DFT results

Task: estimate the unimolecular rate theory on ωB97M-V//PBE0-D3(BJ) result for gaseous CH2CHNCCH2 (10 Pa in 100 Pa of N2) (remark: this method missed its lab check on main-group rates; faster routes may be missing).
Answer: upper bound on the total one-step unimolecular decomposition rate constant, as log10(k/s⁻¹), at 100 °C -20.9, upper bound on the total one-step unimolecular decomposition rate constant, as log10(k/s⁻¹), at 200 °C -12.7, upper bound on the total one-step unimolecular decomposition rate constant, as log10(k/s⁻¹), at 300 °C -7.5, upper bound on the total one-step unimolecular decomposition rate constant, as log10(k/s⁻¹), at 400 °C -4.0 and temperature for an upper-limit total one-step unimolecular decomposition rate of 0.01 s⁻¹ 480 °C